r2SCAN predicts that BaRh2AsP (Cmcm) has a states at the Fermi level of 0.42 per eV per atom.

r2SCAN predicts that Ag5NpO5 (C2/m) has a volume of 14.4 Å³ per atom.

r2SCAN+rVV10 gives C5H4N2O5Pb (P21/c) an electrons per atom (filled shells, O 2p) of 4.8, a band centre from the valence band top (filled shells, O 2p) of -3.22 eV, an electrons per atom (filled shells, N 2p) of 3.6, a band centre from the valence band top (filled shells, N 2p) of -5.11 eV, an electrons per atom (filled shells, H 1s) of 0.5 and a band centre from the valence band top (filled shells, H 1s) of -7.33 eV.

r2SCAN+U gives MnGeTeO6 (P312) a nearest neighbours (Ge–O) of 1.90 Å, a nearest neighbours (Te–O) of 1.93 Å and a nearest neighbours (Mn–O) of 2.24 Å.

r2SCAN+rVV10 predicts that Rb2AuGaCl6 (P1) has a mean Bader charge (Rb) of 0.88 e, a mean Bader charge (Au) of 0.28 e, a mean Bader charge (Ga) of 1.64 e and a mean Bader charge (Cl) of -0.61 e.

Measurements on BaFeF5 (phase not stated) find a Néel temperature of 35 K (weak ferromagnetic component, magnetisation) and a Curie-Weiss temperature of -78 K (magnetic susceptibility). r2SCAN+U gives BaFeF5 (C2/c) a Neel temperature of 21 K, a mean field temperature of 121 K, a Curie Weiss temperature of -123 K, a magnon bandwidth of 12 meV, a fastest magnon speed of 7.1 km/s and a slowest magnon speed of 0.92 km/s.

r2SCAN predicts that NiRuP6 (C2/m) has a sunlight absorbed by an opaque piece of 55 %, a daylight through a 10 nm film of 24 %, a width of hyperbolic range of 0.00 eV and a mean interband ε2 from 800 to 2500 nm of 6.6.

r2SCAN gives SrCaCd2Pb2 (P3m1) an absorption of a small sphere in water (400 to 700 nm) of 11 μm²/μm³ and an absorption of a small sphere in water (700 to 1350 nm) of 2.1 μm²/μm³.